* rhombohedral As3Ga4In3P4 [R3m], -4.5% biaxial strain in the (0001) plane, other dimensions held: r²SCAN strain-induced change in total energy 58.51 meV atom⁻¹, average in-plane stress (tensile positive) -9.617 GPa
* monoclinic NbS6W2 [Cm]: MS2 (remark: doubtful: it includes the strain energy of another functional's geometry) formation energy per atom -0.9 eV/atom
* monoclinic Fe2Mn7O6 [C2/m], on the lattice of Mn7Ga2O6: r²SCAN+rVV10 net magnetization 2.2 μ_B/atom
* tetragonal MnOSeTl [P4/nmm]: HSE06 maximum site-projected spin moment 4.292 μB
* trigonal Au4Bi3Ga3 [P3m1], -0.5% biaxial strain in the (0001) plane: r²SCAN cell parameter a 4.431 Å, unit-cell parameter c 13.76 Å, mass per unit volume 11.52 g/cm3, mean nearest-neighbour distance 2.730 Å, shortest Bi–neighbor distance in the first coordination shell 2.855 Å, longest Bi bond length in the first coordination shell 3.028 Å
* Ge3Bi2Se6 [R3m], at 0.5 GPa: vdW-DF N(E) within ~0.4 eV of EF 0.194 states/eV per atom
* HfAg3 [P4/nmm]: LDA N(E) within ~0.2 eV of EF 0.453 states/eV per atom
* orthorhombic Ir3O8Ru [Immm], +3% uniaxial strain along [100], other dimensions held: PBEsol N(E) within ~0.4 eV of EF 0.483 states/eV per atom, strain-induced change in total energy 18.51 meV atom⁻¹, longitudinal stress in uniaxial tension (+) or compression (−) 18.47 GPa
* orthorhombic Ge2NbRu4Si2Zr2 [Immm]: PBEsol (remark: without LO-TO splitting) top zone-centre optical mode 444 cm^-1
* RuCo4Ni [P3m1]: MACE-MPA-0 (machine-learned potential) formation energy per atom 0.1 eV/atom
* tetragonal AlGaSSe2 [P4_3]: optB88-vdW (remark: doubtful: it includes the strain energy of another functional's geometry) formation energy per atom -0.8 eV/atom
* monoclinic Cl2HgO2Pb2 [C2/m], -1.2% biaxial strain in the (010) plane: HSE06 theoretical Eg (direct) 3.190 eV, optical transition energy (median) 7.409 eV